{"formula": "Ti3Ga", "sg": "Pm-3n", "case": "neutral vacant Ga site, 32-site supercell", "xc": "r²SCAN+SOC", "density of states N(E) averaged over approximately EF ± 0.4 eV [states/eV per atom]": 1.267}
{"formula": "NbW2Mo", "sg": "Immm", "case": "(010) face, 6.7 Å thick", "xc": "r2SCAN meta-GGA", "density of states N(E) averaged over approximately EF ± 0.2 eV [states/eV per atom]": 0.943}
{"formula": "Sc3RhCo2", "sg": "P4/mmm", "case": "(101) face, 8.9 Å thick", "xc": "r2SCAN meta-GGA", "remark": "doubtful", "vacuum work function [eV]": 3.41}
{"formula": "Nb3Se2", "sg": "I4/mmm", "case": "freestanding sheet, 2-layer slab", "xc": "HSE06+D3(BJ)", "calculated band gap [eV]": 0.00}